First-principles data

At the r²SCAN+rVV10 level, polar orthorhombic (Pca21) ZrO2 with Ba on 3.12% of the cation sites and Ta on 6.25% of the cation sites (stress-free, one quasi-random Zr29Ta2BaO64 cell, uniform polarization reversal with oxygen crossing the cation planes, through Pbcm) (remark: not checked against measurements) shows an energy barrier for polarization reversal of 117.6 meV per formula unit, an end-point energy difference of the switching path (final minus initial) at fixed dopant arrangement of 0.3 meV per formula unit and a ferroelectric polarization P$_s$ along c, half of the total reversal 2P_s of 66.0 μC/cm2. At the r2SCAN level, wurtzite AlN with Be on 4.17% of the cation sites and Ge on 4.17% of the cation sites (stress-free, one quasi-random Al44Be2Ge2N48 cell, lowest unconstrained path found for polarization reversal in 48 formula units) (remark: not checked against measurements) shows an energy barrier for polarization reversal of 89.0 meV per formula unit. According to r²SCAN+rVV10, polar o-HfO$_2$ co-doped on the cation sublattice with Al (3.12%) and P (3.12%) (stress-free, one quasi-random Hf30AlPO64 cell, uniform polarization reversal through the tetragonal structure) (remark: not checked against measurements; a more distorted form of the stress-free polar phase is lower; the tetragonal structure is distorted) has an energy barrier for polarization reversal of 51.6 meV per formula unit, an end-point energy difference of the switching path (final minus initial) at fixed dopant arrangement of -7.5 meV per formula unit and a ferroelectric polarization P$_s$ along c, half of the total reversal 2P_s of 44.8 μC/cm2. According to LDA, Hf$_{0.5}$Zr$_{0.5}$O$_2$ (Pca2₁) ((101) film at +1% biaxial strain, one quasi-random Hf16Zr16O64 cell, lowest unconstrained path found for polarization reversal in 32 formula units) (remark: not checked against measurements; its saddle is one of uniform reversal) has an energy barrier for polarization reversal of 49.6 meV per formula unit. At the HSE06 on r²SCAN+rVV10 geometries level, Hf$_{0.5}$Zr$_{0.5}$O$_2$ in the polar orthorhombic phase (space group Pca2_1, No. 29) with uncompensated V_O on 3.12% of O sites ((111) film at 0% biaxial strain, one quasi-random Hf16Zr16O62 cell, lowest unconstrained path found for polarization reversal in 32 formula units) (remark: not checked against measurements; a path that begins at a vacancy wasn't tried) shows an energy barrier for polarization reversal of 63.7 meV per formula unit. At the LDA level, the wurtzite polymorph of Al$_{0.67}$Sc$_{0.33}$N with P substituting for 4.17 of every 100 anions (stress-free, one quasi-random Al32Sc16P2N46 cell, lowest unconstrained path found for polarization reversal in 48 formula units) (remark: not checked against measurements) shows an energy barrier for polarization reversal of 66.3 meV per formula unit. At the r2SCAN level, HfO$_2$:Lu (Pca2₁, 6.25% cation-site substitution, 1.56% of O sites vacant for charge balance) ((001) film at -2% biaxial strain, one quasi-random Hf30Lu2O63 cell, uniform polarization reversal with oxygen crossing the cation planes, through Pbcm) (remark: not checked against measurements) shows an energy barrier for polarization reversal of 158.9 meV per formula unit, an end-point energy difference of the switching path (final minus initial) at fixed dopant arrangement of 2.2 meV per formula unit and a ferroelectric polarization P$_s$ along c, half of the total reversal 2P_s of 67.4 μC/cm2. According to r2SCAN, wurtzite ZnO with Na on 4.17% of the cation sites and In on 4.17% of the cation sites (stress-free, one quasi-random Zn44Na2In2O48 cell, lowest unconstrained path found for polarization reversal in 48 formula units) (remark: not checked against measurements) has an energy barrier for polarization reversal of 54.3 meV per formula unit. According to HSE06 on r²SCAN+rVV10 geometries, ZrO$_2$:Er (Pca2₁, 6.25% cation-site substitution, 1.56% of O sites vacant for charge balance) ((111) film at -2% biaxial strain, one quasi-random Zr30Er2O63 cell, uniform polarization reversal with the polar and spacer layers swapping roles) (remark: not checked against measurements) has an energy barrier for polarization reversal of 29.8 meV per formula unit. At the HSE06 on r²SCAN+rVV10 geometries level, wurtzite GaN with Mg on 18.8% of the cation sites and compensating vacancies on 6.25% of the N sites (stress-free, one quasi-random Ga39Mg9N45 cell, uniform polarization reversal through the layered hexagonal structure) (remark: not checked against measurements; a structure wasn't relaxed in its final electronic state; a structure has almost no gap, so the k-mesh may be too coarse) shows an energy barrier for polarization reversal of 341.0 meV per formula unit. At the r²SCAN+rVV10 level, polar orthorhombic (Pca21) HfO2 with Y on 6.25% of the cation sites and compensating vacancies on 1.56% of the O sites ((111) film at -1% biaxial strain, one quasi-random Hf30Y2O63 cell, uniform polarization reversal with the polar and spacer layers swapping roles) (remark: not checked against measurements) shows an energy barrier for polarization reversal of 66.3 meV per formula unit, an end-point energy difference of the switching path (final minus initial) at fixed dopant arrangement of 17.3 meV per formula unit, a ferroelectric polarization P$_s$ along c, half of the total reversal 2P_s of 51.4 μC/cm2 and a spontaneous polarization in the film thickness direction of 30.3 μC/cm2. At the r2SCAN level, Ca/Ti co-substituted wurtzite AlN with cation-site fractions of 8.33% Ca and 8.33% Ti ((0001) film at 0% biaxial strain, one quasi-random Al40Ca4Ti4N48 cell, lowest unconstrained path found for polarization reversal in 48 formula units) (remark: not checked against measurements) shows an energy barrier for polarization reversal of 78.7 meV per formula unit. According to r²SCAN+rVV10, HfO$_2$:Sc (Pca2₁, 6.25% cation-site substitution, 1.56% of O sites vacant for charge balance) ((111) film at +3% biaxial strain, one quasi-random Hf30Sc2O63 cell, uniform polarization reversal with oxygen crossing the cation planes, through Pbcm) (remark: not checked against measurements) has an energy barrier for polarization reversal of 183.6 meV per formula unit, an end-point energy difference of the switching path (final minus initial) at fixed dopant arrangement of -5.4 meV per formula unit, a ferroelectric polarization P$_s$ along c, half of the total reversal 2P_s of 74.0 μC/cm2 and a spontaneous polarization in the film thickness direction of 41.5 μC/cm2. According to HSE06 on r²SCAN+rVV10 geometries, HfO$_2$:La (Pca2₁, 6.25% cation-site substitution, 1.56% of O sites vacant for charge balance) ((001) film at -1% biaxial strain, one quasi-random Hf30La2O63 cell, uniform polarization reversal with oxygen crossing the cation planes, through Pbcm) (remark: not checked against measurements) has an energy barrier for polarization reversal of 173.4 meV per formula unit. At the LDA level, Zn/Ti co-substituted wurtzite AlN with cation-site fractions of 8.33% Zn and 8.33% Ti ((0001) film at +3% biaxial strain, one quasi-random Al40Zn4Ti4N48 cell, uniform polarization reversal through the layered hexagonal structure) (remark: not checked against measurements) shows an energy barrier for polarization reversal of 129.2 meV per formula unit, an end-point energy difference of the switching path (final minus initial) at fixed dopant arrangement of 1.6 meV per formula unit and a ferroelectric polarization P$_s$ along c, half of the total reversal 2P_s of 114.2 μC/cm2. At the HSE06 on r²SCAN+rVV10 geometries level, wurtzite GaN with Zn on 16.7% of the cation sites and Ti on 16.7% of the cation sites ((0001) film at 0% biaxial strain, one quasi-random Ga32Zn8Ti8N48 cell, lowest unconstrained path found for polarization reversal in 48 formula units) (remark: not checked against measurements) shows an energy barrier for polarization reversal of 90.8 meV per formula unit. According to LDA, ZrO$_2$:Nd (Pca2₁, 6.25% cation-site substitution, 1.56% of O sites vacant for charge balance) ((001) film at +2% biaxial strain, one quasi-random Zr30Nd2O63 cell, uniform polarization reversal with oxygen crossing the cation planes, through Pbcm) (remark: not checked against measurements) has an energy barrier for polarization reversal of 125.8 meV per formula unit, an end-point energy difference of the switching path (final minus initial) at fixed dopant arrangement of 4.2 meV per formula unit and a ferroelectric polarization P$_s$ along c, half of the total reversal 2P_s of 67.0 μC/cm2. At the r²SCAN+rVV10 level, Y/F co-substituted polar orthorhombic Hf$_{0.5}$Zr$_{0.5}$O$_2$, Y at 12.5% of the cation sublattice and F at 6.25% of the anion sublattice (stress-free, one quasi-random Hf14Zr14Y4O60F4 cell, uniform polarization reversal through the tetragonal structure) (remark: not checked against measurements; the tetragonal structure is distorted) shows an energy barrier for polarization reversal of 43.4 meV per formula unit, an end-point energy difference of the switching path (final minus initial) at fixed dopant arrangement of 2.9 meV per formula unit and a ferroelectric polarization P$_s$ along c, half of the total reversal 2P_s of 46.8 μC/cm2. According to r2SCAN, polar orthorhombic (Pca21) ZrO2 ((101) film at +2% biaxial strain, uniform polarization reversal through the tetragonal structure) (remark: not checked against measurements) has an energy barrier for polarization reversal of 24.0 meV per formula unit and a ferroelectric polarization P$_s$ along c, half of the total reversal 2P_s of 44.8 μC/cm2. According to HSE06 on r²SCAN+rVV10 geometries, S-substituted polar orthorhombic Hf$_{0.5}$Zr$_{0.5}$O$_2$ (Pca2_1) with S on 6.25% of the anion sites (stress-free, one quasi-random Hf16Zr16O60S4 cell, uniform polarization reversal with oxygen crossing the cation planes, through Pbcm) (remark: not checked against measurements) has an energy barrier for polarization reversal of 83.1 meV per formula unit. According to PBEsol, polar orthorhombic (Pca21) ZrO2 with La on 6.25% of the cation sites and Nb on 6.25% of the cation sites ((001) film at -2% biaxial strain, one quasi-random Zr28La2Nb2O64 cell, uniform polarization reversal with oxygen crossing the cation planes, through Pbcm) (remark: not checked against measurements) has an energy barrier for polarization reversal of 104.2 meV per formula unit, an end-point energy difference of the switching path (final minus initial) at fixed dopant arrangement of 0.9 meV per formula unit and a ferroelectric polarization P$_s$ along c, half of the total reversal 2P_s of 66.6 μC/cm2. At the PBEsol level, Zn/Ge co-substituted wurtzite AlN with cation-site fractions of 25% Zn and 25% Ge (stress-free, one quasi-random Al24Zn12Ge12N48 cell, uniform polarization reversal through the layered hexagonal structure) (remark: not checked against measurements) shows an energy barrier for polarization reversal of 342.2 meV per formula unit, an end-point energy difference of the switching path (final minus initial) at fixed dopant arrangement of 6.9 meV per formula unit and a ferroelectric polarization P$_s$ along c, half of the total reversal 2P_s of 135.6 μC/cm2. At the r2SCAN level, B/La co-substituted wurtzite AlN with cation-site fractions of 12.5% B and 12.5% La (stress-free, one quasi-random Al36B6La6N48 cell, uniform polarization reversal through the layered hexagonal structure) (remark: not checked against measurements) shows an energy barrier for polarization reversal of 288.4 meV per formula unit, an end-point energy difference of the switching path (final minus initial) at fixed dopant arrangement of -26.6 meV per formula unit and a ferroelectric polarization P$_s$ along c, half of the total reversal 2P_s of 128.1 μC/cm2. According to PBEsol, S-substituted polar orthorhombic HfO$_2$ (Pca2_1) with S on 1.56% of the anion sites (stress-free, Hf32O63S cell, uniform polarization reversal with the polar and spacer layers swapping roles) (remark: not checked against measurements) has an energy barrier for polarization reversal of 82.9 meV per formula unit, an end-point energy difference of the switching path (final minus initial) at fixed dopant arrangement of 21.1 meV per formula unit and a ferroelectric polarization P$_s$ along c, half of the total reversal 2P_s of 53.9 μC/cm2.